Simulation summary

Compound	Space group	Case	Method	Volume [Å³/atom]
Hg4SeS2Te	Pm	-	HSE06	29
Nb2Mn3Si	R-3m	-	OFR2	13
OsP4	C2221	-	r2SCAN	16
V3Zn	Pm-3n	-	PBEsol	13
Cd2BeO3	Imm2	(001) in-plane biaxial strain of -2.4%	HSE06	12
NiPTe	P3m1	-	BEEF-vdW	19
PdSe2F	C2221	-	r2SCAN+rVV10	19
AuCrSe4	P2/m	-	PBEsol	21
MgLiFrTeSe	C2221	-	r2SCAN	32
Ag3NO3Se	R3c	-	PBEsol	15
CaPdCu	Imma	-	HSE06	18
AlAuLaSi2	I4mm	-	rVV10	21
Al2SrS4	I422	(110) in-plane biaxial strain of +0.8%	r2SCAN+D3(BJ)	23
Mg2SiS4	Fd-3m	-	BEEF-vdW	19
ZrWIr6	P4/mmm	-	PET-OMat-S (machine-learned potential)	15
Ti2HgZnO6	R3	uniaxial strain ∥ [0001]: -1.2%	PBEsol	11